{"formula": "Cd3PbS4", "sg": "Cm", "case": "+3% (100) biaxial strain", "xc": "r2SCAN", "frequency of the lowest Γ-point optical mode (negative values denote imaginary frequencies) [cm-1]": 31.30}
{"formula": "HfRuNiZn", "sg": "Pmmm", "xc": "PBEsol", "frequency of the lowest Γ-point optical mode (negative values denote imaginary frequencies) [cm-1]": 137.6, "dimensionless electron–phonon coupling λ_el-ph": 0.107, "conduction-electron mean free path at 300 K [nm]": 24.06}